CaNbSbO6 [Cm] by WC (remark: doubtful: it includes the strain energy of another functional's geometry) => E_mix (ref. CaNb2O6 and CaSb2O6, both C2/m) 21.35 meV per atom